Calculations on O8 Sc1 Si2 Ta1 (No. 119) (under uniaxial strain of -2% in the [001] direction) with r2SCAN yield a calculated energy gap of 4.08 eV. With PBE, we obtain for Ni4MnGe3 (I4/mmm) (remark: doubtful) a V/N of 12.3 A^3/atom. With GFN1-xTB (tight binding), we obtain for chalcopyrite InGaP2 (I-42d) (-1.5% biaxial strain in the (001) plane) an E_strained − E_unstrained of 3.424 meV/atom and an average in-plane stress (tensile positive) of -1.549 GPa. Calculations on Ge1 Mg2 O4 Zn1 (No. 160) with SevenNet-l3i5 (machine-learned potential) yield a lowest optical phonon frequency at Γ (imaginary shown as negative) of -98.28 cm-1. With revPBE+D3(BJ), we obtain for MgAgHgSn intermetallic (No. 216) a V/N of 20.8 A^3/atom. With SevenNet-l3i5 (machine-learned potential), we obtain for KLiTa2O6 (R3m) a V/N of 12.9 A^3/atom. With PW91, we obtain for Hf3Co2Si3 (Cmcm) (+2% biaxial strain in the (001) plane) a calculated energy gap of 0.00 eV. With GFN1-xTB (tight binding), we obtain for Ge3 Si1 (No. 156) (+1.5% (0001) biaxial strain, out-of-plane dimension fixed) (remark: without LO-TO splitting) a maximum zone-center phonon frequency (no LO-TO splitting) of 300 cm-1. Calculations on TiMoCo2 intermetallic (No. 225) with r2SCAN (remark: doubtful: it includes the strain energy of another functional's geometry) yield a formation enthalpy of -0.16 eV atom⁻¹. Calculations on cobalt nickel silicide (CoNiSi) (No. 216) with LDA (VWN) yield a DOS near EF (about ±0.2 eV) of 1.551 states/eV per atom, an average Fermi velocity of 1.985 10⁵ m/s, a spin polarization near the Fermi level of -56.63 % and a largest atomic spin magnetic moment of 0.811 μ_B. With SCAN, we obtain for zinc-blende SiGe (F-43m) a V/N of 21.3 A^3/atom. Calculations on hafnium titanium nitride (HfTi3N4) (No. 65) (+2% (001) biaxial strain) with LDA (VWN) yield a DOS near EF (about ±0.2 eV) of 0.443 states/eV per atom.